First-principles data

Within r2SCAN+rVV10, BiSiTe$_3$ (space group No. 148) (temperature: 600 K) is found to have a 50% quantile of the κ$_L$-weighted phonon frequency distribution of 24 cm⁻¹ and a 90% quantile of the κ$_L$-weighted phonon frequency distribution of 58 cm⁻¹.

calcite-type VBO3 (space group R-3c) (at 600 K) was studied in r2SCAN+U, where its 50% quantile of the κ$_L$-weighted phonon frequency distribution equals 154 cm⁻¹ and its 90% quantile of the κ$_L$-weighted phonon frequency distribution equals 300 cm⁻¹.

KCeSe$_4$ (space group No. 125) (temperature: 300 K) was studied in r2SCAN+rVV10, where its 50% quantile of the κ$_L$-weighted phonon frequency distribution equals 46 cm⁻¹ and its 90% quantile of the κ$_L$-weighted phonon frequency distribution equals 102 cm⁻¹.

Within r2SCAN+U, CaMo$_2$O$_4$ (space group No. 59) (temperature: 600 K) is found to have a 50% quantile of the κ$_L$-weighted phonon frequency distribution of 75 cm⁻¹ and a 90% quantile of the κ$_L$-weighted phonon frequency distribution of 171 cm⁻¹.